Calculated properties

1. reaction Ru(hfac)2(CO)2* → Ru(hfac)(CO)2* + hfac* on Ru(0001) precovered with 15.7 Zn per nm², 1.59 nm² cell, hfac: hexafluoroacetylacetonate: RPBE//rev-vdW-DF2 (remark: DFT didn't follow the whole path; the reactant is unbound in this method, so this means little) E_TS − E_IS, with the adsorbed reactant as initial state 1.99 eV